BiInPt<sub>5</sub> (No. 123) by r2SCAN => net magnetic moment 0.00 μB/atom
4H-SnS<sub>2</sub>, carriers: electrons, per-atom: 0.05 by r2SCAN => superconducting temperature with 0.05 electrons per atom in r2SCAN 7.5 K, superconducting temperature by anisotropic theory with 0.05 electrons per atom in r2SCAN 7.4 K, electron-phonon coupling λ with 0.05 electrons per atom in r2SCAN 0.68, logarithmic mean energy of the phonons that couple with 0.05 electrons per atom in r2SCAN 21.4 meV
Be<sub>4</sub>Cu (No. 166) by r2SCAN => volume 8.6 Å³/atom
Al<sub>4</sub>Be<sub>16</sub>Rh<sub>3</sub>Ru (No. 215) by PBEsol => phonon-limited resistivity at 300 K 17.1 μΩ cm
YAlSi (P-6m2), (10-11) surface by r2SCAN => surface energy 1.06 J/m2
GaGe<sub>2</sub>Si<sub>4</sub>As (No. 121) by r2SCAN => formation energy 0.01 eV/atom
CaNiGa2 (Cmcm) by r²SCAN+rVV10 => formation energy -0.53 eV/atom
HgBeTe2 (I-42d, #122), (110) surface by r2SCAN => surface energy 0.26 J/m2
PdBa<sub>4</sub>As<sub>2</sub> (No. 166), (0001) facet by r²SCAN+rVV10 => surface energy 0.43 J/m2
V6GeSi (Pm-3) by r2SCAN => density 6.48 g/cm³, cohesive energy 5.02 eV/atom, states at Fermi level 1.13 per eV per atom
AuScTe2 (P-3m1) by r²SCAN+rVV10 => calculated band gap 0.00 eV
coesite (SiO<sub>2</sub>), (010) facet by r2SCAN (remark: may be polar) => surface energy 2.57 J/m2; vs experiment: SiO2 (phase not stated): mean surface energy = 0.287 J/m² (surface free energy in vacuo)
In2SnS (I-42d) by HSE06 => net magnetic moment 0.00 μB/atom
CdSr<sub>2</sub>H<sub>4</sub>F<sub>2</sub> (No. 139) by r²SCAN, averaged at 300 K, over all directions => mean hole mass 0.69 mₑ
CuZnFe2S4 (I-42m) by r2SCAN => net magnetic moment 0.00 μB/atom
BiMnPtO5 (Pbam), temperature: 300 by Boltzmann equation in r²SCAN => mean width of the phonons, as a share of their frequency, at 300 K by the Boltzmann equation in r2SCAN 1.89 %, share of the lattice thermal conductivity that is tunnelling between modes at 300 K by the Boltzmann equation in r2SCAN 10.62 %
Y<sub>2</sub>AsSe (No. 166) by r2SCAN => net magnetic moment 0.00 μB/atom
CaK<sub>6</sub>Cl<sub>8</sub> (No. 225), temperature: 300 by Boltzmann equation in the hybrid HSE06 => mean width of the phonons, as a share of their frequency, at 300 K by the Boltzmann equation in HSE06 5.28 %
VCa<sub>3</sub>O<sub>4</sub> (No. 221), temperature: 300 by Boltzmann equation in PET-OMat, on a structure that the potential relaxed and DFT didn't => share of the lattice thermal conductivity that is tunnelling between modes at 300 K by the Boltzmann equation in a learned potential 3.17 %, share of the heat-carrying phonons' scattering that is by four-phonon collisions at 300 K by the Boltzmann equation in a learned potential 14.7 %, free path beyond which half of the heat is carried at 300 K by the Boltzmann equation in a learned potential 76.6 nm, lattice thermal conductivity along a at 300 K by the Boltzmann equation in a learned potential 11.05 W/(m K), lattice thermal conductivity along b at 300 K by the Boltzmann equation in a learned potential 11.05 W/(m K), lattice thermal conductivity along c at 300 K by the Boltzmann equation in a learned potential 11.05 W/(m K)
MoNbSi<sub>2</sub>N<sub>5</sub> (No. 156) by r2SCAN => formation energy -0.98 eV/atom
Ga<sub>4</sub>ZnON<sub>4</sub> (No. 160) by HSE06 => calculated least direct gap 2.58 eV, calculated band gap with spin-orbit coupling 2.57 eV
Zn<sub>2</sub>SiAs<sub>5</sub> (No. 121) by r2SCAN => net magnetic moment 0.00 μB/atom
CuCaOI<sub>2</sub> (No. 12), without spin polarization by r²SCAN+rVV10 => formation energy -1.23 eV/atom
Ce2CdN2Se2 (P42/nmc) by r2SCAN => bulk modulus 76 GPa